According to PBEsol + Landauer transport, P at the Σ5 (210)[001] symmetric tilt grain boundary of Cu (fcc) (substitutional at Cu site, 7.0 solute atoms/nm²) (remark: the same calculation in r2SCAN missed its lab check on pure metals' clean boundaries; the solute changed the boundary's structure; may not be converged) has an additional specific resistance due to the solute of 0.623 fΩ m², a Sharvin-corrected specific resistance of 0.762 fΩ m², a R̄ of 46.9 % and an area-normalized Landauer conductance of 0.6156 ×10¹⁵ S/m². At the r²SCAN level, an isolated [10-10] nanowire with a diameter of 0.63 nm, made of hexagonal MoP (P-6m2) (Mo6P6 per period, 12 atoms in total) (remark: partly reconstructed from the ideal cut) shows a mean change in bond length after relaxation, relative to the as-cut structure of 0.4 % and a maximum wire width measured from nucleus to nucleus of 6.1 Å. At the PBE0-D3(BJ)//ωB97X-D3(BJ) level, the vapor-phase conversion of MoO2F2 and CH3 into MoO2F and CH3F by an abstraction mechanism (remark: the same calculation in ωB97M-V missed its lab check on transition metals' reaction enthalpies) shows an enthalpy change of the reaction at 298 K of 84.6 kJ/mol. According to r²SCAN, the Σ3 (771)/(113)[1-10] asymmetric tilt grain boundary in fcc Rh has a shortest Rh–Rh interatomic distance of 2.57 Å.